Simulation summary

Sc3In2N5 (scandium indium nitride) in #139, (110) surface plane, 6.8 Å thin film by vdW-DF-C09 (remark: doubtful: it includes the strain energy of another functional's geometry) -> E_surf 1.4 J/m2
KNaTiF6 (potassium sodium titanium fluoride) in #216 by GGA-PBE -> a-axis lattice constant 8.415 Å
YScN2 in P4/mmm by GGA-PBE -> ΔHf -1.7 eV/atom
SnGe2SeTe2 in #156, Vac_Se[0], vs. pure elements, 24 atoms/cell by rVV10 (remark: doubtful: it includes the strain energy of another functional's geometry) -> formation enthalpy 2.1 eV
intermetallic HfZr3 in #187 by GGA-PBEsol (remark: without LO-TO splitting) -> highest Γ-point phonon frequency 145 cm-1
wurtzite AlP, (10-10) surface plane, 10.1 Å thin film by GGA-PBE -> VBM depth below vacuum 5.7 eV
TaSiC2 in #156, P_C (site 5 of 6), substituted fraction x = 1/18 by GGA-PBEsol -> ΔE_sub 0.1 eV
intermetallic MgAg2Al in #225, (110) surface plane, 6.9 Å thin film by PET-OMAD-S (machine-learned potential) -> E_surf 0.9 J/m2
TaWSi4 in Cmmm, (010) surface, 12.0 Å film by GGA-PBEsol -> electronic density of states near the Fermi level (within about 0.2 eV) 0.415 states/eV per atom
AuCuSb2 (gold copper antimonide) in #164, Ag_Cu, substituted fraction x = 1/9 by GGA-PBEsol -> a-axis lattice constant 4.299 Å, unit cell dimension c 5.287 Å, mean dopant-site bond length (CN = 8) 2.811 Å, change in average atomic volume 1.163 %
FeAsS in P21/c, (010) surface, 11.2 Å film by HSE06 hybrid DFT (remark: doubtful: the step to a band edge, which was taken from another method's bands, may not hold here) -> calculated minimum direct band gap 1.243 eV; vs observed: bulk FeAsS (P21/c): band gap 0.78 eV
SrPbTiSnO6 in #216 by PBE+U (remark: doubtful) -> hole effective mass mh* harmonically averaged over directions 1.355 m₀
BeBr2 (beryllium bromide) in #152, Au_Be, substituted fraction x = 1/9 by WC (remark: doubtful: it includes the strain energy of another functional's geometry) -> ΔE_sub 3.4 eV
CdZnMoWO8 in #3 by DFT-LDA -> CdZnW2O8–CdZnMo2O8 mixing energy (P2 endmembers as reference) 1.187 meV/atom
GaAlSb2 in R3m, (11-20) surface, 4.3 Å film by GGA-PBE (remark: doubtful: it includes the strain energy of another functional's geometry) -> E_surf 0.4 J/m2
Ni in I4/mmm, Zn substituting for Ni, under +1.5% of biaxial strain in the (001) plane, 12.5% Zn by optB88-vdW -> electronic density of states near the Fermi level (within about 0.4 eV) 1.323 states/eV per atom, degree of spin polarisation around EF -47.14 %, total spin magnetic moment of the cell 3.179 Bohr magnetons, maximum site-projected spin moment 0.487 Bohr magnetons